With ωB97X-D3(BJ), we obtain for gaseous HCNH (name: iminomethyl radical) a C-H bond length of 1.098 Å, a C-N distance of 1.228 Å and a N-H bond length of 1.020 Å.

With ωB97X-D3(BJ), we obtain for gaseous CF3CF=CH2⁺ (doublet, cation of: 2,3,3,3-tetrafluoropropene) a C-H bond length of 1.088 Å, a shortest C-C bond length of 1.408 Å, a longest C-C bond length of 1.552 Å, a shortest C-F bond length of 1.269 Å and a longest C-F bond length of 1.321 Å.

With ωB97X-D3(BJ), we obtain for gaseous benzotriazole⁻ (doublet, anion of: benzotriazole) (remark: more diffuse functions might bind the anion more; the ion is at best metastable) a C-H bond length of 1.096 Å, a shortest C-C bond length of 1.396 Å, a longest C-C bond length of 1.435 Å, a shortest C-N bond length of 1.350 Å, a longest C-N bond length of 1.358 Å and a N-H bond length of 1.002 Å.

Calculations on a C dangling bond (backed by three Si) with added H near the interface of nitrided SiO2 on the polar faces of 4H-SiC (1.0 Å into the 4H-SiC from interface 2, the C face, (000-1), of 4H-SiC against nitrided SiO2) with DFT-r2SCAN (remark: one site in one model; this method missed its lab check) yield a C-H bond length (charge state 0) of 1.091 Å, a harmonic C-H stretch wavenumber (charge state 0) of 3085 cm-1, an anharmonic C-H stretch wavenumber (charge state 0) of 2967 cm-1, a harmonic C-D stretch wavenumber (charge state 0) of 2265 cm-1 and an anharmonic C-D stretch wavenumber (charge state 0) of 2201 cm-1.

Calculations on gaseous Me2SO2⁺ (doublet, cation of: dimethyl sulfone) with ωB97X-D3(BJ) yield a C-H bond length of 1.092 Å, a S-C bond length of 1.777 Å, a shortest S-O bond length of 1.413 Å and a longest S-O bond length of 1.553 Å.

Calculations on gaseous 1,3-C4H6⁺ (doublet, cation of: 1,3-butadiene) with ωB97X-D3(BJ) yield a C-H bond length of 1.086 Å, a shortest C-C bond length of 1.382 Å and a longest C-C bond length of 1.404 Å.

With ωB97X-D3(BJ), we obtain for gaseous c-C4H8 (name: cyclobutane) a C-H bond length of 1.093 Å and a C-C bond length of 1.547 Å.

Calculations on gaseous n-C3F7OCH3 (name: heptafluoropropyl methyl ether) with ωB97X-D3(BJ) yield a C-H bond length of 1.099 Å, a shortest C-O bond length of 1.344 Å, a longest C-O bond length of 1.438 Å, a shortest C-F bond length of 1.337 Å, a longest C-F bond length of 1.360 Å and a C-C bond length of 1.560 Å.